Calculated properties

| formula | symmetry | method | result |
|---|---|---|---|
| LiFeVSe₃ | P2₁/m | r2SCAN meta-GGA | N(EF) 0.12 per eV per atom |
| BaMgAg₂ | Pmmn | r2SCAN meta-GGA | hyperbolic bandwidth 0.00 eV; absorptive part ε2 of the interband dielectric function averaged from 800 to 2500 nm 25 |
| ZrRhP | Pnma | r2SCAN meta-GGA | C11 308 GPa; C12 162 GPa; C13 134 GPa; C22 329 GPa; C23 146 GPa; C33 375 GPa |
| Cs₂Mg(H₂P₂O₇)₂·2H₂O | P-1 | r2SCAN meta-GGA | electron density-of-states effective mass 0.50 m_e; Nc at 300 K 9e+18 cm⁻³; energy difference between the first and second conduction bands 1.60 eV; hole mass 45 m_e; valence band DOS mass 23 m_e; valence band effective density of states Nv at 300 K 2.8e+21 cm⁻³ |
| NaLiSb₂S₄ | C2 | r2SCAN meta-GGA | average net Bader charge per Na atom 0.86 e; average net Bader charge per Li atom 0.92 e; average net Bader charge per Sb atom 1.25 e; average net Bader charge per S atom -1.07 e |
| Tl₂MnBrCl₃ | Immm | r²SCAN+U+rVV10 | mean atomic volume 29 Å³ per atom |
| VCrMnGa | F-43m | r2SCAN meta-GGA | elastic shear modulus 104 GPa; modulus of elasticity in tension 246 GPa; Poisson ratio (ν) 0.19; mass per unit volume 7.27 g/cc; bulk modulus 131 GPa; universal anisotropy factor AU 0.37 |
| Sr₇Pd₂Ag₂ | Imm2 | r2SCAN meta-GGA | absorptive part of the interband relative permittivity at 3 eV 4.9; absorptive part of the interband relative permittivity at 5 eV 2.3 |